Simulation summary

## amorphous HfO2 with 6.7 OH per nm², reaction O-H* + HfCp(NMe2)3 → O-Hf(C5H5)(NMe2)2* + HNMe2 (HfCp(NMe2)3 = (cyclopentadienyl)tris(dimethylamido)hafnium) at a full inhibitor layer of isopropanol (bound by iPrOH + OH* → C3H7O* + H2O; 5.0 per nm²), 1.19 nm² cell, gas at 10 Pa
transition-state theory on HSE06-D3(BJ)//r2SCAN+rVV10 results
remark: not checked against measurements; a surface atom is drawn up, over an unknown barrier; from a constrained structure, not a true saddle; one patch of a glass that a learned potential made; the final products' energy is unknown; with estimated vibrations
log10(net TOF / s⁻¹) at 150 °C, without competing reactions: -76.8
log10(net TOF / s⁻¹) at 250 °C, without competing reactions: -63.5
log10(net TOF / s⁻¹) at 350 °C, without competing reactions: -54.5

## bare Rh(111) surface, reaction aniline → C6H6N* + H* (by C-H scission), 0.99 nm² cell, gas at 10 Pa
transition-state theory on rev-vdW-DF2//r2SCAN+rVV10 results
remark: this method missed its lab check on sticking probabilities; assumes that the H is carried off; its electronic state is in doubt; r2SCAN+rVV10's magnetism here may be an artefact; with estimated vibrations
log10(net TOF / s⁻¹) at 150 °C, without competing reactions: 1.1
log10(net TOF / s⁻¹) at 250 °C, without competing reactions: 3.4
log10(net TOF / s⁻¹) at 350 °C, without competing reactions: 4.3
log10(net TOF / s⁻¹) at 450 °C, without competing reactions: 4.3

## bare Cu(111) surface, reaction Hf(NMe2)4 → Hf(NMe2)3* + NMe2* (Hf(NMe2)4 = tetrakis(dimethylamido)hafnium) at a full inhibitor layer of 1-hexyne (bound by BuCCH → C6H9* + ½ H2; 6.1 per nm²), less one molecule per cell,, 1.48 nm² cell, gas at 10 Pa
transition-state theory on optB88-vdW//r2SCAN+rVV10 results
remark: not checked against measurements; a surface atom is drawn up, over an unknown barrier; from a constrained structure, not a true saddle; its electronic state is in doubt; the final products' energy is unknown; the inhibitors move aside, over an unknown barrier; with estimated vibrations
log10(net TOF / s⁻¹) at 150 °C, without competing reactions: -43.8
log10(net TOF / s⁻¹) at 250 °C, without competing reactions: -36.5
log10(net TOF / s⁻¹) at 350 °C, without competing reactions: -31.5

## a-Al₂O₃ with a surface OH coverage of 7.2 per nm², reaction [C2H3O2]* + WCl5 → Cl* + [C2H3O2]WCl4* at a full inhibitor layer of acetic acid (bound by AcOH + OH* → C2H3O2* + H2O; 5.4 per nm²), 1.11 nm² cell, gas at 10 Pa
transition-state theory on optB88-vdW//r2SCAN+rVV10 results
remark: not checked against measurements; from a constrained structure, not a true saddle; one patch of a glass that a learned potential made; other bonds change too; the product can fall back, so it assumes a further step that takes 1 s; the reference layer relaxed to a lower form; the slab has a lower form; with estimated vibrations
log10(net TOF / s⁻¹) at 250 °C, without competing reactions: -11.6
log10(net TOF / s⁻¹) at 400 °C, without competing reactions: -12.1
log10(net TOF / s⁻¹) at 550 °C, without competing reactions: -12.5

## bare TiN(100), reaction [C4H9S]* + ZrCl4 → Cl* + [C4H9S]ZrCl3 at a full inhibitor layer of butanethiol (bound by BuSH → C4H9S* + ½ H2; 5.6 per nm²), 1.78 nm² cell, gas at 10 Pa
transition-state theory on optB88-vdW//r2SCAN+rVV10 results
remark: not checked against measurements; from a constrained structure, not a true saddle; in the adsorbed product the ligand only bridges to the surface; other bonds change too; the reference layer relaxed to a lower form; the top may be a constrained point on the way into the layer; with estimated vibrations
log10(net TOF / s⁻¹) at 150 °C, without competing reactions: -30.0
log10(net TOF / s⁻¹) at 250 °C, without competing reactions: -24.4
log10(net TOF / s⁻¹) at 350 °C, without competing reactions: -20.5

## a-Si₃N₄ slab terminated by NH₂ (4.3 nm⁻²) and NH (4.3 nm⁻²), reaction N-H* + MoO2Cl2 → N-MoO2Cl* + HCl at a full inhibitor layer of benzoic acid (bound by PhCOOH + NH2* → C7H5O2* + NH3; 4.3 per nm²), 1.16 nm² cell, gas at 10 Pa
transition-state theory on optB88-vdW//r2SCAN+rVV10 results
remark: not checked against measurements; an unconfirmed saddle; its edge-sharing tetrahedra may be unusually reactive; one patch of a glass that a learned potential made; the slab has a lower form; with estimated vibrations
log10(net TOF / s⁻¹) at 250 °C, without competing reactions: -20.1
log10(net TOF / s⁻¹) at 400 °C, without competing reactions: -15.7
log10(net TOF / s⁻¹) at 550 °C, without competing reactions: -12.8

## bare Ru(0001) surface, reaction Ru(tmm)(CO)3 → Ru(tmm)(CO)2* + CO* (Ru(tmm)(CO)3 = tricarbonyl(trimethylenemethane)ruthenium) at a full inhibitor layer of acetic acid (bound by AcOH → C2H3O2* + ½ H2; 7.6 per nm²), less one molecule per cell,, 1.57 nm² cell, gas at 10 Pa
transition-state theory on r2SCAN+rVV10 results
remark: not checked against measurements; from a constrained structure, not a true saddle; the final products' energy is unknown; the inhibitors move aside, over an unknown barrier; with estimated vibrations
log10(net TOF / s⁻¹) at 150 °C, without competing reactions: -27.3
log10(net TOF / s⁻¹) at 250 °C, without competing reactions: -22.3
log10(net TOF / s⁻¹) at 350 °C, without competing reactions: -18.9

## methyl-functionalized amorphous SiO₂ (model of SiOCH) with 2.8 Si-CH₃/nm² and 1.4 OH/nm², reaction C-H* + RuO4 → C-(RuO4·H)* at a full inhibitor layer of methanesulfonic acid (bound by MeSO3H + OH* → CH3SO3* + H2O; 0.7 per nm²), 1.45 nm² cell, gas at 10 Pa
transition-state theory on r2SCAN+rVV10 results
remark: not checked against measurements; one patch of a glass that a learned potential made; the product can fall back, so it assumes a further step that takes 1 s; the slab may have a lower form; with estimated vibrations
log10(net TOF / s⁻¹) at 150 °C, without competing reactions: -9.0
log10(net TOF / s⁻¹) at 250 °C, without competing reactions: -7.4
log10(net TOF / s⁻¹) at 350 °C, without competing reactions: -8.0

## H-terminated Si(110) (one H per top-layer Si atom), reaction SiH4 → SiH3* + H* (opening one of the surface's Si-Si bonds), 1.25 nm² cell, gas at 10 Pa
transition-state theory on ωB97M-V//r2SCAN+rVV10 results
remark: r2SCAN+rVV10 missed its lab check on sticking probabilities; the product can fall back, so it assumes a further step that takes 1 s; with estimated vibrations
log10(net TOF / s⁻¹) at 150 °C, without competing reactions: -31.0
log10(net TOF / s⁻¹) at 250 °C, without competing reactions: -24.7
log10(net TOF / s⁻¹) at 350 °C, without competing reactions: -20.4
log10(net TOF / s⁻¹) at 450 °C, without competing reactions: -17.8

## bare Mo(110) surface, reaction [C5H13O2Si]* + Hf(NMe2)4 → NMe2* + [C5H13O2Si]Hf(NMe2)3* (Hf(NMe2)4 = tetrakis(dimethylamido)hafnium) at a full inhibitor layer of trimethoxy(propyl)silane (bound by Si(nPr)(OMe)3 → SiC5H13O2* + CH2O* + ½ H2; 2.0 per nm²), 1.54 nm² cell, gas at 10 Pa
transition-state theory on rev-vdW-DF2//r2SCAN+rVV10 results
remark: not checked against measurements; a product has no bond to the surface, and might desorb; an unconfirmed saddle; other bonds change too; with estimated vibrations
log10(net TOF / s⁻¹) at 150 °C, without competing reactions: -27.6
log10(net TOF / s⁻¹) at 250 °C, without competing reactions: -23.5
log10(net TOF / s⁻¹) at 350 °C, without competing reactions: -20.7

## a-Ta₂O₅ with a surface OH coverage of 4.7 per nm², reaction Ru(tmm)(CO)3 → Ru(tmm)(CO)2* + CO (Ru(tmm)(CO)3 = tricarbonyl(trimethylenemethane)ruthenium) at a full inhibitor layer of acetic acid (bound by AcOH + OH* → C2H3O2* + H2O; 3.9 per nm²), 1.27 nm² cell, gas at 10 Pa
transition-state theory on HSE06-D3(BJ)//r2SCAN+rVV10 results
remark: not checked against measurements; an unconfirmed saddle; one patch of a glass that a learned potential made; the reference layer relaxed to a lower form; the separated products may be too high; the slab has a lower form; with estimated vibrations
log10(net TOF / s⁻¹) at 150 °C, without competing reactions: -11.7
log10(net TOF / s⁻¹) at 250 °C, without competing reactions: -9.6
log10(net TOF / s⁻¹) at 350 °C, without competing reactions: -8.1

## OH-terminated amorphous TiO₂ (4.1 groups/nm²) bearing Ru(dmbd)(CO)₂* formed from Ru(dmbd)(CO)₃ by CO elimination, reaction Ru(dmbd)(CO)2* + H2 → Ru(dmbd)(CO)2(H2) (which leaves the surface), 1.46 nm² cell, gas at 10 Pa
transition-state theory on rev-vdW-DF2//r2SCAN+rVV10 results
remark: not checked against measurements; one patch of a glass that a learned potential made
log10(net TOF / s⁻¹) at 150 °C, without competing reactions: -1.5
log10(net TOF / s⁻¹) at 250 °C, without competing reactions: -0.4
log10(net TOF / s⁻¹) at 350 °C, without competing reactions: 0.3
log10(net TOF / s⁻¹) at 450 °C, without competing reactions: 0.9

## AlN(0001) with 75% of the surface Al atoms bearing NH₂ and 25% bearing NH₃, reaction Ru(C6H6)(chd) → Ru(C6H6)* + chd (Ru(C6H6)(chd) = (benzene)(1,3-cyclohexadiene)ruthenium), 1.00 nm² cell, gas at 10 Pa
transition-state theory on r2SCAN+rVV10 results
remark: this method missed its lab check on sticking probabilities; a lower path may exist; a spin crossing wasn't calculated; the path was followed in a higher electronic state; the polar slab has an unscreened field
log10(net TOF / s⁻¹) at 150 °C, without competing reactions: -23.5
log10(net TOF / s⁻¹) at 250 °C, without competing reactions: -18.8
log10(net TOF / s⁻¹) at 350 °C, without competing reactions: -15.6
log10(net TOF / s⁻¹) at 450 °C, without competing reactions: -13.2

## amorphous WO₃ surface bearing 4.1 OH groups per square nanometer, a model of the native oxide on W metal, reaction O-H* + HfCl4 → O-HfCl3* + HCl at a full inhibitor layer of (dimethylamino)trimethylsilane (bound by SiMe3(NMe2) + H* → SiC3H9* + C2H7N; 2.7 per nm²), less one molecule per cell,, 1.46 nm² cell, gas at 10 Pa
transition-state theory on HSE06-D3(BJ)//r2SCAN+rVV10 results
remark: not checked against measurements; from a constrained structure, not a true saddle; one patch of a glass that a learned potential made; with estimated vibrations
log10(net TOF / s⁻¹) at 150 °C, without competing reactions: -9.6
log10(net TOF / s⁻¹) at 250 °C, without competing reactions: -7.1
log10(net TOF / s⁻¹) at 350 °C, without competing reactions: -6.1

## bare Co(0001) surface, reaction HfCl4 → HfCl3* + Cl* at a full inhibitor layer of ethanol (bound by EtOH → C2H5O* + ½ H2; 5.4 per nm²), 1.47 nm² cell, gas at 10 Pa
transition-state theory on r2SCAN+rVV10 results
remark: not checked against measurements; from a constrained structure, not a true saddle; the inhibitors move aside, over an unknown barrier; the product can fall back, so it assumes a further step that takes 1 s; the top may be a constrained point on the way into the layer; with estimated vibrations
log10(net TOF / s⁻¹) at 150 °C, without competing reactions: -2.6
log10(net TOF / s⁻¹) at 250 °C, without competing reactions: -4.5
log10(net TOF / s⁻¹) at 350 °C, without competing reactions: -5.7

## bare W(110), reaction HfCp(NMe2)3 → C11H22HfN3* + H* (by C-H scission; HfCp(NMe2)3 = (cyclopentadienyl)tris(dimethylamido)hafnium) at a full inhibitor layer of iodoethane (bound by EtI → C2H4* + I* + ½ H2; 2.7 per nm²), less one molecule per cell,, 1.48 nm² cell, gas at 10 Pa
transition-state theory on rev-vdW-DF2//r2SCAN+rVV10 results
remark: not checked against measurements; an unconfirmed saddle; assumes that the H is carried off; the inhibitors move aside, over an unknown barrier; the reference layer relaxed to a lower form; with estimated vibrations
log10(net TOF / s⁻¹) at 150 °C, without competing reactions: -0.9
log10(net TOF / s⁻¹) at 250 °C, without competing reactions: -2.1
log10(net TOF / s⁻¹) at 350 °C, without competing reactions: -2.8

## hydroxylated monoclinic ZrO2(-111), with 4.5 bridging OH per nm², reaction RuCp2 → Ru(C5H5)* + C5H5* (RuCp2 = bis(cyclopentadienyl)ruthenium), 1.33 nm² cell, gas at 10 Pa
transition-state theory on ωB97M-V//r2SCAN+rVV10 results
remark: r2SCAN+rVV10 missed its lab check on sticking probabilities; the product can fall back, so it assumes a further step that takes 1 s; the saddle may be that of another motion; with estimated vibrations
log10(net TOF / s⁻¹) at 150 °C, without competing reactions: -19.4
log10(net TOF / s⁻¹) at 250 °C, without competing reactions: -18.1
log10(net TOF / s⁻¹) at 350 °C, without competing reactions: -17.3
log10(net TOF / s⁻¹) at 450 °C, without competing reactions: -16.6

## Cu native-oxide surrogate, Cu₂O(100) with 5.6 bridging OH per square nanometer, reaction Ru(EtCp)2 → C14H17Ru* + H* (by C-H scission, and then H2O leaves to the gas; Ru(EtCp)2 = bis(ethylcyclopentadienyl)ruthenium) at a full inhibitor layer of bis(dimethylamino)dimethylsilane (bound by SiMe2(NMe2)2 + H* → SiC4H12N* + C2H7N; 1.4 per nm²), 1.43 nm² cell, gas at 10 Pa
transition-state theory on rev-vdW-DF2//r2SCAN+rVV10 results
remark: not checked against measurements; with estimated vibrations
log10(net TOF / s⁻¹) at 150 °C, without competing reactions: -12.4
log10(net TOF / s⁻¹) at 250 °C, without competing reactions: -10.0
log10(net TOF / s⁻¹) at 350 °C, without competing reactions: -8.6